Computed values

compound	space group	case	functional	remark	ionization energy [eV]
indium monotelluride	R3m	two-dimensional (2D) nanosheet, 2L	PBEsol+D3(BJ)	doubtful	4.85